With r2SCAN, we obtain for cobalt diffusion by exchange with a vacancy in TiAl₃ (I4/mmm) (on the Al sublattice, in a pair with one Al vacancy) a QTAIM charge of Co in the ground-state configuration of -1.52 e, a m_Co, lowest-energy state of 1.52 Bohr magnetons, a ΔV_rel (ground state) of -7.1 Å³, a shortest Co-Al distance in the lowest-energy state of 2.61 angstrom and a shortest Co-Ti distance in the lowest-energy state of 2.71 angstrom.
With r2SCAN, we obtain for an interstitial Co atom in amorphous hydrogenated silicon nitride, a-SiN:H, containing 20 at.% H (q = 0, mean over supercells) (remark: the glass is a bond-switching model) a q_Bader(Co) at the starting point of migration of 0.20 e, a M_tot at the migration IS of 1 Bohr magnetons, a nearest-neighbour distance of Co in the initial state of migration of 1.55 angstrom and an initial-state strain energy of the glass matrix for migration of 2.98 eV.